First-principles data

Experimentally, bulk Ga2O3 (corundum, R-3c) has a smallest direct gap of 5.32 eV. When alpha-Ga2O3 (0001) (6.7 Å thick film) is calculated with HSE06@PBE, the theoretical direct gap E_g,dir is 4.931 eV.